DFT results

K3VSe4 (Pnma), element: V
functional: r2SCAN+U+V
mean r2SCAN linear-response U: 5.17 eV
metal–ligand ⟨V⟩ (LR, r2SCAN): 0.32 eV